When Ca2YH2F5 (P3m1) is calculated with r²SCAN, the crystallographic density Dx is 3.69 g/cm³, the formation energy ΔEcp relative to the most competing phases is 74 meV/atom and the cohesive energy is 5.00 eV/atom.

Measurements on HfO2 (monoclinic, P21/c) find a formation enthalpy of -3.9547 eV/atom (298 K). We ran r²SCAN on anatase hafnium oxide and found that its E_form is -3.8 eV/atom.

When SbAsO3 (Pc) is calculated with HSE06+D3, the static relative permittivity is 13.

We ran GGA-PBEsol on ZrNiSiH (P3m1, No. 156) and found that its 300 K nanowire resistivity for a square cross section 8 nm on a side is 35.4 micro-ohm cm.